Calculated properties

transition-state theory on HSE06-D3(BJ)//r²SCAN+rVV10 run on amorphous SiO2 surface bearing 4.1 OH groups per nm², MoO2Br2 adsorbed on a full inhibitor layer of (dimethylamino)trimethylsilane (bound by SiMe3(NMe2) + H* → SiC3H9* + C2H7N; 2.8 per nm²), simulation cell cross-section 1.45 nm² (remark: not checked against measurements; one patch of a glass that a learned potential made; the slab has a lower form; with estimated vibrations) finished: log10(k_des/s⁻¹) for molecular desorption at 250 °C = 12.2